Calculated properties

With DFT (r2SCAN), we obtain for monoclinic SrCaPtLi (space group Cm) a mean distance from Sr to its 6 nearest neighbours of 3.201 Å and a mean distance from Ca to its 6 nearest neighbours of 3.088 Å.

With DFT (r2SCAN), we obtain for monoclinic Ba3SrSnS5 (space group Cm) a mean distance from Sr to its 6 nearest neighbours of 3.059 Å and a mean distance from Ba to its 6 nearest neighbours of 3.170 Å.